Simulation summary

r²SCAN with HSE06's shift gives amorphous As31Ge25Se44 (remark: a learned potential made the glass; this method failed a lab check: Tauc gap, between like materials) a calculated Tauc optical gap of 1.22 eV.
r²SCAN+rVV10 gives amorphous 59Al2O3–41Sc2O3 (mol%) (remark: a learned potential made the glass) a mass per unit volume of 3.475 g cm⁻³, an elastic modulus of 149 GPa, a mean coordination of the cations of 5.16, a mean bond distance of 1.954 Å and an energy of formation of -3.46 eV atom⁻¹.
DFT-r2SCAN predicts that amorphous Hf82Zr10La8 oxynitride with 42% N (remark: a learned potential made the glass) has a total dielectric constant (electronic + ionic) of 24.0.
DFT-r2SCAN predicts that amorphous 75Ta2O5–25Al2O3 (mol%) (remark: a learned potential made the glass) has a total dielectric constant (electronic + ionic) of 15.7.
r²SCAN with HSE06's shift gives amorphous 76.8SiO2–8.1P2O5–15.1MgO (mol%) (remark: a learned potential made the glass) a calculated Tauc optical gap of 7.16 eV and a refractive index at 633 nm of 1.506.
r²SCAN with HSE06's shift predicts that amorphous Ca0.5Si0.5O0.644N0.571 (remark: a learned potential made the glass) has a calculated Tauc optical gap of 4.34 eV and a refractive index at 633 nm of 1.859.
r²SCAN with HSE06's shift gives amorphous 97.4ZrO2–2.6Ta2O5 (mol%) (remark: a learned potential made the glass) a calculated Tauc optical gap of 5.02 eV and a refractive index at 633 nm of 2.218.
r²SCAN with HSE06's shift predicts that amorphous 63.9ZrO2–18.3La2O3–17.8HfO2 (mol%) (remark: a learned potential made the glass) has a calculated Tauc optical gap of 5.20 eV and a refractive index at 633 nm of 2.129.
a learned potential predicts that amorphous Ge39Se61 has a density (d) of 4.346 g cm⁻³, a number of atoms per unit volume of 34.21 atoms/nm³ and a mean coordination number ⟨r⟩ of 2.778.
DFT-r2SCAN gives amorphous Al54Mg23Si23 oxide (remark: a learned potential made the glass) a total dielectric constant (electronic + ionic) of 7.54.
r²SCAN with HSE06's shift gives amorphous 37B2O3–42.5SiO2–20.5TiO2 (mol%) (remark: a learned potential made the glass) a calculated Tauc optical gap of 4.82 eV and a refractive index at 633 nm of 1.592.
DFT-r2SCAN predicts that amorphous 29Al2O3–41.3SiO2–29.7BaO (mol%) (remark: a learned potential made the glass) has a total dielectric constant (electronic + ionic) of 7.90.
r²SCAN+rVV10 predicts that amorphous Ge6Se60Te34 (remark: a learned potential made the glass) has a mass per unit volume of 4.824 g cm⁻³, an elastic modulus of 14.4 GPa, a mean coordination of 2.21, a mean bond distance of 2.523 Å and an energy of formation of 0.0487 eV atom⁻¹.
DFT-r2SCAN predicts that amorphous 44.2TiO2–39.5ZrO2–16.3Ta2O5 (mol%) (remark: a learned potential made the glass) has a total dielectric constant (electronic + ionic) of 23.4.
DFT-r2SCAN predicts that amorphous In71Ga23Sn6 oxide (remark: a learned potential made the glass) has a total dielectric constant (electronic + ionic) of 15.1.
r²SCAN+rVV10 predicts that amorphous Ge16In13Te71 (remark: a learned potential made the glass) has a mass per unit volume of 5.595 g cm⁻³, an elastic modulus of 21.9 GPa, a mean coordination of 2.85, a mean bond distance of 2.774 Å and an energy of formation of -0.0583 eV atom⁻¹.
DFT-r2SCAN gives amorphous Ge25Sb10Se65 (remark: a learned potential made the glass) a total dielectric constant (electronic + ionic) of 10.7.
a learned potential predicts that amorphous Ga11Ge8Te58.3S22.7 has a density (d) of 4.918 g cm⁻³, a number of atoms per unit volume of 31.12 atoms/nm³ and a mean coordination number ⟨r⟩ of 2.612.
DFT-r2SCAN predicts that amorphous 53HfO2–47TiO2 (mol%) (remark: a learned potential made the glass) has a total dielectric constant (electronic + ionic) of 23.2.
r²SCAN with HSE06's shift gives amorphous 73.4SiO2–19Al2O3–7.6La2O3 (mol%) (remark: a learned potential made the glass) a refractive index at 633 nm of 1.589.
r²SCAN with HSE06's shift gives amorphous 37.9In2O3–33.1ZnO–29ZrO2 (mol%) (remark: a learned potential made the glass) a refractive index at 633 nm of 2.101.
DFT-r2SCAN gives amorphous Co60B20Ta11Cr9 (remark: a learned potential made the glass) a mass per unit volume of 9.703 g cm⁻³, a mean coordination of 12.0, a mean bond distance of 2.470 Å and an energy of formation of 0.0129 eV atom⁻¹.
r²SCAN+rVV10 predicts that amorphous Ga8Se73Te19 (remark: a learned potential made the glass) has a mass per unit volume of 4.612 g cm⁻³, an elastic modulus of 15.1 GPa, a mean coordination of 2.27, a mean bond distance of 2.460 Å and an energy of formation of -0.0406 eV atom⁻¹.
DFT-r2SCAN gives amorphous 58ZnO–28.4SnO2–13.6In2O3 (mol%) (remark: a learned potential made the glass) a total dielectric constant (electronic + ionic) of 13.6.